DFT results

r²SCAN gives Zr2IrGe2 in C2/m, monoclinic a mean Bader charge (Zr) of 1.56 e, a mean Bader charge (Ir) of -1.65 e and a mean Bader charge (Ge) of -0.73 e. r²SCAN predicts that IrNb3Te6 in P6_322, hexagonal has a mean Bader charge (Ir) of -0.36 e, a mean Bader charge (Nb) of 1.11 e and a mean Bader charge (Te) of -0.50 e.